## Cs$_6$OTe$_2$ [P$\bar{3}$m1]
DFT-PBEsol results
mean electronic dielectric constant ε$_∞$: 4.652
polarization-averaged long-wavelength refractive index: 2.157
double refraction (n$_e$ − n$_o$): 0.009

## AlNaPH [P6$_3$mc], at 2.5 GPa
AK13 results
mean electronic dielectric constant ε$_∞$: 4.415
polarization-averaged long-wavelength refractive index: 2.101
double refraction (n$_e$ − n$_o$): -0.419

## Na2CaMgAs2 [P-4m2]
DFT-PBEsol results
remark: doubtful
mean electronic dielectric constant ε$_∞$: 7.670
polarization-averaged long-wavelength refractive index: 2.769

## Mg$_2$SiO$_4$ [P$\bar{3}$m1]
PBEsol+D3(BJ) results
mean electronic dielectric constant ε$_∞$: 2.838
polarization-averaged long-wavelength refractive index: 1.685
double refraction (n$_e$ − n$_o$): 0.024
measured: Mg2SiO4 (forsterite, Pnma): size of the birefringence 0.035 (at 589 nm); Mg2SiO4 (olivine): refractive index 1.651 (at 589 nm, mean index)

## SnCa$_2$S$_3$ [Immm]
DFT-PBEsol results
mean electronic dielectric constant ε$_∞$: 9.094
polarization-averaged long-wavelength refractive index: 3.016

## Cs2NaInBr6 [Fm-3m]
DFT-r2SCAN results
mean electronic dielectric constant ε$_∞$: 3.100
polarization-averaged long-wavelength refractive index: 1.761
double refraction (n$_e$ − n$_o$): 0.000

## Ag$_2$HSeI [P2$_1$/m], on the lattice of K2HSeI
DFT-PBEsol results
remark: doubtful: a control may not isolate what it is meant to, or may not be quite as described
mean electronic dielectric constant ε$_∞$: 4.378

## AlGaSc$_2$N$_4$ [P4/mmm]
DFT-PBEsol results
remark: doubtful
mean electronic dielectric constant ε$_∞$: 11.22
polarization-averaged long-wavelength refractive index: 3.350

## RbBeAs [P-6m2]
DFT-PBEsol results
remark: doubtful
mean electronic dielectric constant ε$_∞$: 7.145
Tr(κ$_L$)/3 at 300 K: 9.315 W/m·K
phonon thermal conductivity perpendicular to the c-axis at 300 K: 12.32 W/m·K
c-axis κ$_{lat}$ at 300 K: 3.303 W/m·K
lattice thermal conductivity (κ$_{xx}$ + κ$_{yy}$ + κ$_{zz}$)/3 at 300 K with one isotope per element: 9.395 W/m·K
polarization-averaged long-wavelength refractive index: 2.673

## TlAg2InCl6 [R-3]
DFT-PBEsol results
mean electronic dielectric constant ε$_∞$: 3.692
polarization-averaged long-wavelength refractive index: 1.921

## ZnBaSi$_2$N$_4$ [I$\bar{4}$]
DFT-PBEsol results
remark: doubtful
mean electronic dielectric constant ε$_∞$: 6.650
polarization-averaged long-wavelength refractive index: 2.579

## La$_3$Se$_2$SF$_3$ [R32], on the lattice of Y3Se2SF3
DFT-PBEsol results
remark: doubtful
mean electronic dielectric constant ε$_∞$: 7.014
polarization-averaged long-wavelength refractive index: 2.648